Calculated properties

| compound | symmetry | case | functional | remark | result |
|---|---|---|---|---|---|
| tetragonal SrTiO3 | I4/mcm | Mn on Ti's site, net spin 4 μB at charge -1 and 5 μB at charge -2 | DD-r2SCAN | depends on the cell's size; may include a distortion of the host itself; such values missed their lab check | vertical photoionization energy (electron release from charge -2) 2.15 eV; vertical emission energy if radiative (hole capture at charge -2) 1.60 eV |
| layered hexagonal (held flat) ZnO with Mn on 4.17% of the cation sites | - | stress-free, one quasi-random Zn46Mn2O48 cell | r2SCAN+rVV10 | not checked against measurements; a structure has almost no gap, so the k-mesh may be too coarse | energy relative to the wurtzite phase 103.6 meV per formula unit |
| diamond cubic Si | - | S_Si–N_i pair, charge 0, spin 1/2, about Cs symmetry, nucleus: Si with 1 S at 2.30 Å and 3 Si at 2.34 to 2.35 Å, 3.9 Å from the atom with the most spin | HSE06 | the cell is far too small for this state; the isotropic part lacks core polarization | principal ²⁹Si hyperfine value (smallest in size) -14.4 MHz; principal ²⁹Si hyperfine value (middle in size) -14.4 MHz; principal ²⁹Si hyperfine value (largest in size) -34.6 MHz |
| amorphous InGaZnO4 with 6.9 OH/nm² | - | band of the antisymmetric W-F stretch of F bonded to W (one mode per cell) at the reacting site before the step O-H* + O-WF5* → (O)2WF4* + HF (earlier: WF6 binds at O-H and loses F as HF), 1.2 nm² cell | PBEsol | one small patch, and a learned potential made the glass | mean length of the stretching bonds 1.914 Å |